DFT results

Q: What does ωB97M-V//ωB97X-D3(BJ) give for the gas-phase electron-impact dissociative ionization Ru(C2H4)(CO)3 + e⁻ → C2H4⁺ + Ru(CO)3 + 2e⁻ (remark: not checked against measurements)?
A: The thermochemical threshold Eth(0 K) is 11.67 eV.

Q: What does r2SCAN+rVV10 give for SiF4 adsorbate on a fluorinated wurtzite-type ZnO(10-10) slab, 11.9 F atoms/nm² (0.75 intact molecules per nm²) (remark: distant slab atoms move, so it may depend on the cell's size; the surface is metastable, as it has a lower form; a bond of the surface opens)?
A: The E_def(surface) is 2.43 eV, the distortion energy of the adsorbate, E_dist,ads is 3.48 eV, the interaction energy of the deformed adsorbate and surface is -6.68 eV, the nonlocal dispersion component of E_ads is -0.43 eV, the ΔZPVE upon adsorption is 0.02 eV and the highest harmonic vibrational frequency of the adsorbate is 992 cm^-1.

Q: What does scalar-relativistic r2SCAN give for a pair of neutral Ca and Xe atoms in vacuum (lowest-lying state found, taken as positive with the positive pole at Xe)?
A: The electric dipole moment at an internuclear distance of 1.2 Å is 1.15 D, the electric dipole moment at an internuclear distance of 1.3 Å is -0.18 D, the electric dipole moment at an internuclear distance of 1.4 Å is -0.96 D, the electric dipole moment at an internuclear distance of 1.5 Å is -2.04 D, the electric dipole moment at an internuclear distance of 1.6 Å is -1.50 D and the electric dipole moment at an internuclear distance of 1.8 Å is -0.11 D.

Task: estimate the HSE06 on r2SCAN geometries result for an In atom (bonded to 6 O and 1 H; to 6 O without the defect; 2.23 Å from the defect) at interstitial H (charge -1; as H on metal; nearest metals Zn at 1.9 Å, In at 2.0 Å, In at 2.2 Å, Zn at 3.2 Å and Ga at 3.3 Å) in amorphous In-Ga-Zn oxide (In:Ga:Zn = 5:1:6) (remark: such values missed their lab check, which had only other elements; a learned potential made the glass; usually not the lowest form at this charge).
Answer: QCC C_Q for In-115 -321 MHz